Simulation summary

MnZnMgO4 (space group Imma) by r2SCAN+U shifted to the HSE06 gap -> refractive index extrapolated to infinite wavelength 2.14, electronic contribution to the dielectric constant 4.58, 589 nm refractive index 2.23, birefringence Δn at long wavelengths 0.115, birefringence at a wavelength of 589 nm 0.125, νd 17
SmCaCsCl6 (space group P-31c) by r2SCAN+rVV10 shifted to the HSE06 gap -> refractive index extrapolated to infinite wavelength 1.61, electronic contribution to the dielectric constant 2.60, 589 nm refractive index 1.63, birefringence Δn at long wavelengths 0.005, birefringence at a wavelength of 589 nm 0.005, νd 43
Cs2TlScBr6 (space group R-3) by r2SCAN+rVV10 shifted to the HSE06 gap -> refractive index extrapolated to infinite wavelength 1.87, electronic contribution to the dielectric constant 3.50, 589 nm refractive index 1.93, birefringence Δn at long wavelengths 0.027, birefringence at a wavelength of 589 nm 0.030, νd 20
VKH2Cl8 (space group P-1) by r2SCAN+rVV10 shifted to the HSE06 gap -> refractive index extrapolated to infinite wavelength 2.13, electronic contribution to the dielectric constant 4.54, 589 nm refractive index 2.83, birefringence Δn at long wavelengths 0.135, birefringence at a wavelength of 589 nm 0.861, direct absorption edge (α = 1 μm⁻¹) 1.94 eV
OsCdBr6 (space group C2/m) by r2SCAN+rVV10 shifted to the HSE06 gap -> refractive index extrapolated to infinite wavelength 2.34, electronic contribution to the dielectric constant 5.49, 589 nm refractive index 2.79, birefringence Δn at long wavelengths 0.320, birefringence at a wavelength of 589 nm 0.962, direct absorption edge (α = 1 μm⁻¹) 1.82 eV
AcLi2RbSb2 (space group P-3m1) by r2SCAN+rVV10 shifted to the HSE06 gap -> refractive index extrapolated to infinite wavelength 2.93, electronic contribution to the dielectric constant 8.56, 589 nm refractive index 4.28, birefringence Δn at long wavelengths 0.073, birefringence at a wavelength of 589 nm 1.471, direct absorption edge (α = 1 μm⁻¹) 1.90 eV
KNbP2O8 (space group C2/c) by r2SCAN shifted to the HSE06 gap -> refractive index extrapolated to infinite wavelength 1.79, electronic contribution to the dielectric constant 3.19, 589 nm refractive index 1.83, birefringence Δn at long wavelengths 0.044, birefringence at a wavelength of 589 nm 0.054, νd 22
Tm3PmNa4Te8 (space group R-3m) by r2SCAN+rVV10 shifted to the HSE06 gap -> refractive index extrapolated to infinite wavelength 2.62, electronic contribution to the dielectric constant 6.88, 589 nm refractive index 2.96, birefringence Δn at long wavelengths 0.177, birefringence at a wavelength of 589 nm 0.324, direct absorption edge (α = 1 μm⁻¹) 2.77 eV